* InGaZnO4 (amorphous), reaction In-O + H2 → In-H + H-O of one molecule with one In-O bond, at one In–O bond of 2.09 Å, chosen for a low-energy transition state, attacked In 5-coordinate in O, leaving O bonded to 1 Zn and 2 In at 93° and 132° to the bond, post-reaction structure: r2SCAN+rVV10 (remark: a learned potential made the glass; other bonds change too; reducing the cations instead may be far more favourable) separation between the In under attack and the departing O 3.40 angstrom, distance from the molecule-derived attacking H to the attacked In site 1.80 angstrom, d(H_attacking–H_transferred) 1.39 angstrom, internuclear distance r from the migrating H to the leaving-group O 1.00 angstrom